Calculated properties

TlGaTe2, freestanding sheet by DFT-PBEsol => average nearest-neighbor distance 2.694 Å, distance between the outermost atomic planes 5.330 Å, length of lattice vector a 4.192 Å, Te-site bond length averaged over the 3 nearest neighbours 2.780 Å
hexagonal ZnGeN2 (#187), in the ZnSiN2 lattice by PBE+D3(BJ) => average nearest-neighbor distance 1.813 Å, Ge-site bond length averaged over the 3 nearest neighbours 1.813 Å
kochkarite (PbBi4Te7) (P-3m1), +2.4% uniaxial strain along [11-20], other dimensions held by PBE+D3(BJ) => average nearest-neighbor distance 3.122 Å, shortest Pb nearest-neighbour distance 3.211 Å, longest center-to-vertex distance in the Pb coordination polyhedron 3.240 Å
cubic GaAs, -4.5% strain along [111], no Poisson relaxation by DFT-PBE => average nearest-neighbor distance 2.423 Å, shortest As nearest-neighbour distance 2.423 Å, longest center-to-vertex distance in the As coordination polyhedron 2.462 Å
La2PdCuSb4 (P-4m2), +4.5% shear strain between [110] and [001] by DFT-PBEsol => average nearest-neighbor distance 2.887 Å, shortest Pd nearest-neighbour distance 2.660 Å, longest center-to-vertex distance in the Pd coordination polyhedron 2.672 Å
orthorhombic Ta2O5 (#65), +4.5% strain along [100], no Poisson relaxation by DFT-PBEsol => average nearest-neighbor distance 1.969 Å, shortest O nearest-neighbour distance 1.930 Å, longest center-to-vertex distance in the O coordination polyhedron 2.187 Å
monoclinic GaAlO3 (#9), in the InAlO3 lattice by DFT-PBE => average nearest-neighbor distance 1.864 Å, Ga-site bond length averaged over the 5 nearest neighbours 2.042 Å
WSTe, freestanding sheet, biaxially strained in plane by +0.5% by DFT-PBE => average nearest-neighbor distance 2.541 Å, distance between the outermost atomic planes 3.380 Å, shortest W nearest-neighbour distance 2.448 Å, longest center-to-vertex distance in the W coordination polyhedron 2.729 Å